Computed values

Crystal; Space group; System; Functional; Remark; Result
a free-standing (100) film of 6 cation layers cut from β (C2/m) Ga2O3; -; indexed on a 12.2 × 3.0 × 5.8 Å cell, 2×1 cell, with 1 H2O taken up on each face per 35 Å² cell; r2SCAN+rVV10; not checked against measurements; "average bond length of 3-fold coordinated surface O 1.95 angstrom; mean net Bader charge of surface O coordinated to 3 metal atoms -1.29 e; average metal–H₂O bond length of surface μ_1-H₂O 2.15 angstrom; average Bader charge of surface H₂O bonded to 1 cation 0.05 e"
monoclinic HfO2; P21/c; Ni on Hf's site, charge +1, spin 1/2, about C1 symmetry, nucleus: Hf with 7 O at 2.03 to 2.40 Å, 2.4 Å from the atom with the most spin; DD-PBE0 on HSE06 geometries; "a lower, rearranged state exists; the ground state is unsure"; N↑ − N↓ in the atom's Voronoi cell -0.008 electrons
4H-SiC(0001̄) surface covered with H atoms; -; "reaction Al(CH3)3(g) + H* → Al(CH3)2* + CH4(g) (exchange with a surface group; the two bonds swap partners) at a surface C atom, A_cell = 0.98 nm²"; HSE06-D3(BJ)//r2SCAN+rVV10; its k-points omit Γ, so the gap may be too wide; vacuum-aligned lowest empty level of the slab after reaction and purge of any gaseous product -1.03 eV
BN; F4̄3m, cubic; zinc substituting for boron, most stable configuration of each charge state; DD-r2SCAN; not checked against measurements; "ΔV_rel (q = -1, EF = EV) 9.9 Å^3; V_rel (q = -1, EF = CBM) 9.3 Å^3; linear strain dependence of the formation energy under in-plane biaxial tension on (001), defect charge -1, Fermi level pinned at the valence band edge -398 meV/%; linear coefficient of E_f(ε) for uniaxial stress in the [110] direction, ε > 0 in tension, charge state -1, εF at the VBM -201 meV/%"
a-Si₃N₄ with an areal density of 4.3 per nm² for NH₂ and 4.3 per nm² for NH; -; inhibitor layer of hexafluoroacetylacetone (enol) (bound by Hhfac + NH2* → C5HO2F6* + NH3), in-plane cell area 1.16 nm²; r2SCAN+rVV10; "this method missed its lab check on layers' densities and losses; one patch of a glass that a learned potential made; the slab has a lower form"; "ΔE_rxn per added molecule, 0 → 0.9 nm⁻² -0.68 eV; ΔE_rxn per added molecule, 0.9 → 1.7 nm⁻² -0.71 eV; ΔE_rxn per added molecule, 1.7 → 2.6 nm⁻² 0.02 eV"
isolated neutral Ru–Hg atom pair; -; lowest electronic state found, head-on collision, vs. center-of-mass energy; scalar-relativistic Hartree-Fock; not checked against measurements; "turning-point distance for a collision energy of 1 eV 2.433 angstrom; turning-point distance for a collision energy of 3 eV 2.167 angstrom; turning-point distance for a collision energy of 10 eV 1.862 angstrom; turning-point distance for a collision energy of 30 eV 1.572 angstrom; turning-point distance for a collision energy of 100 eV 1.245 angstrom; turning-point distance for a collision energy of 300 eV 0.985 angstrom"
exchange equilibrium [SiO₂(OH)₂]^2- + C₆H₈O₇ <=> [Si(C₆H₅O₇)(OH)₃]^2- + H₂O in aqueous medium; -; ligand, in any protonation state: citrate; LC-ωPBE-D3(BJ)/SMD//B3LYP-D4 with no outer waters; not checked against measurements, and ωB97M-V/SMD's mean absolute error on binding constants is 8.1 log units; log_10 K (25 °C) 29.1
a-SiO₂ with a surface OH coverage of 4.1 per nm²; -; "reaction O-[C5H13O2Si]* + Hf(OtBu)4 → O-Hf(OtBu)3* + [C5H13O2Si]OtBu (Hf(OtBu)4 = tetrakis(tert-butoxo)hafnium) at a full inhibitor layer of trimethoxy(propyl)silane (bound by Si(nPr)(OMe)3 + H* → SiC5H13O2* + CH4O; 2.8 per nm²), less one molecule per cell,, in-plane cell area 1.45 nm²"; rev-vdW-DF2//r2SCAN+rVV10; "not checked against measurements; an unconfirmed saddle; crowded by its periodic images; one patch of a glass that a learned potential made; the slab has a lower form"; barrier height measured from the adsorbed state 2.59 eV